Compound & Space group & Case & Theory & Remark & Result & observed \\
\hline
Pb2PtLi6 & P-62m & - & DFT-LDA & doubtful & average DOS within approximately ±0.4 eV of the Fermi level 0.249 states/eV per atom & - \\
willemite-II silicon nitride & - & Ga dopant on a Si site (Ga_Si), 1 in 12 & WC & - & calculated maximum gap around the Fermi energy 3.841 eV; calculated occupied-unoccupied gap 0.000 eV & undoped Si3N4 (amorphous): band gap = 5.0 eV (stoichiometric) \\